Computed values

| Formula | Symmetry | Case | Method | Remark | Result |
|---|---|---|---|---|---|
| gaseous SiH2Et2 | - | name: diethylsilane | ωB97X-D3(BJ) | - | Si Hirshfeld charge 0.32 e; q_Hirshfeld of each terminal H on the central Si -0.09 e; charge per ethyl group (Hirshfeld) -0.07 e |
| corundum (Al2O3) | - | nickel incorporated on the aluminum sublattice (Ni_Al), charge +1, no free-carrier scattering, 1e20 defects/cm³, averaged over directions | PBEsol (partly with r²SCAN force constants) + T-matrix and Boltzmann transport | the same calculation in r2SCAN missed its lab check on dopants that give free carriers; the defect's scattering is probably a little low | κph at 300 K for a 20 nm phonon-boundary scattering length 11.7 W/mK; κph at 300 K for a 100 nm phonon-boundary scattering length 19.2 W/mK; κph at 300 K for a 1000 nm phonon-boundary scattering length 28.1 W/mK |
| monoclinic HfO2 | P21/c | Si on Hf's site next to interstitial Cu, charge -1, C1 symmetry, local vibrational mode: the 2nd highest of 2, mainly a stretch of O-Si | PBEsol at r²SCAN's lattice | its lab check passed, but had no case like this; may lie within the host's longitudinal optical band | harmonic vibrational frequency 803 cm-1 |
| amorphous form of InGaZnO4 | - | In atom (bonded to 6 O; 3.53 Å from the defect) at interstitial H (charge -1; as a hydroxyl; nearest metals Ga at 2.2 Å, Ga at 2.5 Å, Ga at 2.7 Å, Zn at 2.8 Å and In at 3.0 Å) | r2SCAN | such values missed their lab check, which had only other elements; a learned potential made the glass; metals trap two of the electrons, and in HSE06 such forms are almost never as stable as charge +1; includes a lasting rearrangement of the glass | ¹¹⁵In C_Q -135 MHz; quadrupolar asymmetry parameter ηQ 0.74 |
| CH2CHCHCH2 adsorbed on Ir(211) | - | 1.09 nm² cell | r²SCAN+rVV10//rev-vdW-DF2 | a forced packing, past saturation | integral adsorption energy per adsorbate at 4.6 nm⁻² (negative if bound) -1.93 eV; integral adsorption energy per adsorbate at 5.5 nm⁻² (negative if bound) -1.20 eV |
| bixbyite In2O3 | - | vacant indium site (Va_In), charge 0, spin 1/2, on the In site with 6 O at a mean 2.19 Å, about C2 symmetry, nucleus: In with 5 O at 2.05 to 2.21 Å, 3.16 Å from the atom with the most spin, mean of 2 alike | DD-PBE0 on HSE06 geometries | the sign means little, as η is near 1 | ¹¹⁵In nuclear quadrupole coupling constant -138 MHz |
| pristine TiN(100) | - | (2,4-dimethylpentadienyl)(ethylcyclopentadienyl)ruthenium adsorbed on a full inhibitor layer of butylphosphonic acid (bound by BuPO3H2 → PC4H10O3* + ½ H2; 5.6 per nm²), less one molecule per cell,, 1.78 nm² cell | rev-vdW-DF2//r²SCAN+rVV10 | not checked against measurements | energy change on adsorption of the intact molecule (negative if bound) -0.61 eV |
| methyl-functionalized amorphous SiO2 representing SiOCH (Si-CH3 density 2.8 nm⁻², OH density 1.4 nm⁻²) after the surface reaction O-H* + WF6 → O-WF5* + HF | - | H2 adsorbed, 1.45 nm² cell | transition-state theory on optB88-vdW//r²SCAN+rVV10 | not checked against measurements; one patch of a glass that a learned potential made; the slab may have a lower form | Arrhenius activation energy of molecular desorption at 250 °C 0.05 eV; log10 k_des (k_des in s⁻¹) for desorption of the intact molecule at 150 °C 11.8; log10 k_des (k_des in s⁻¹) for desorption of the intact molecule at 250 °C 11.9; log10 k_des (k_des in s⁻¹) for desorption of the intact molecule at 350 °C 12.0; log10 k_des (k_des in s⁻¹) for desorption of the intact molecule at 450 °C 12.0 |